First-principles data

Ag$_5$Zn$_2$Al (Pbam, No. 55)
functional: r2SCAN
intraband plasma frequency: 7.64 eV
RMS Fermi velocity: 12.3 ×10⁵ m/s
product of resistivity and mean free path: 10.8 ×10⁻¹⁶ Ω m²
lowest Drude plasma frequency: 7.28 eV
largest intraband plasma frequency: 8.09 eV
ρ$_{0λ}$ along the best axis: 9.65 ×10⁻¹⁶ Ω m²

Sc2MgZn (P4/mmm)
functional: r2SCAN
intraband plasma frequency: 3.05 eV
RMS Fermi velocity: 2.72 ×10⁵ m/s
product of resistivity and mean free path: 16.3 ×10⁻¹⁶ Ω m²
lowest Drude plasma frequency: 2.97 eV
largest intraband plasma frequency: 3.22 eV
ρ$_{0λ}$ along the best axis: 15.4 ×10⁻¹⁶ Ω m²

NbV$_4$Fe$_5$ (P4/mmm, No. 123)
functional: r2SCAN
intraband plasma frequency: 4.17 eV
RMS Fermi velocity: 3.29 ×10⁵ m/s
product of resistivity and mean free path: 10.2 ×10⁻¹⁶ Ω m²
lowest Drude plasma frequency: 2.89 eV
largest intraband plasma frequency: 4.68 eV
ρ$_{0λ}$ along the best axis: 8.37 ×10⁻¹⁶ Ω m²

Y$_3$BS$_2$ (Fddd, No. 70)
functional: r2SCAN
intraband plasma frequency: 1.10 eV
RMS Fermi velocity: 2.32 ×10⁵ m/s
product of resistivity and mean free path: 111 ×10⁻¹⁶ Ω m²
lowest Drude plasma frequency: 0.94 eV
largest intraband plasma frequency: 1.20 eV
ρ$_{0λ}$ along the best axis: 91.1 ×10⁻¹⁶ Ω m²

CaLa5P6 (C2/m)
functional: r2SCAN+rVV10
intraband plasma frequency: 2.42 eV
RMS Fermi velocity: 3.04 ×10⁵ m/s
product of resistivity and mean free path: 28.1 ×10⁻¹⁶ Ω m²
lowest Drude plasma frequency: 2.33 eV
largest intraband plasma frequency: 2.56 eV
ρ$_{0λ}$ along the best axis: 24.8 ×10⁻¹⁶ Ω m²

Mo2FePt (P4/mmm)
functional: r2SCAN
intraband plasma frequency: 5.23 eV
RMS Fermi velocity: 4.59 ×10⁵ m/s
product of resistivity and mean free path: 8.87 ×10⁻¹⁶ Ω m²
lowest Drude plasma frequency: 4.54 eV
largest intraband plasma frequency: 5.55 eV
ρ$_{0λ}$ along the best axis: 8.07 ×10⁻¹⁶ Ω m²

BaMg$_2$In$_3$ (Cmcm, No. 63)
functional: r2SCAN
intraband plasma frequency: 3.71 eV
RMS Fermi velocity: 5.24 ×10⁵ m/s
product of resistivity and mean free path: 20.6 ×10⁻¹⁶ Ω m²
lowest Drude plasma frequency: 3.00 eV
largest intraband plasma frequency: 4.82 eV
ρ$_{0λ}$ along the best axis: 13.4 ×10⁻¹⁶ Ω m²

Mg$_6$RhBi$_2$ (P-62m, No. 189)
functional: r2SCAN
intraband plasma frequency: 4.24 eV
RMS Fermi velocity: 6.26 ×10⁵ m/s
product of resistivity and mean free path: 17.9 ×10⁻¹⁶ Ω m²
lowest Drude plasma frequency: 4.10 eV
largest intraband plasma frequency: 4.51 eV
ρ$_{0λ}$ along the best axis: 15.9 ×10⁻¹⁶ Ω m²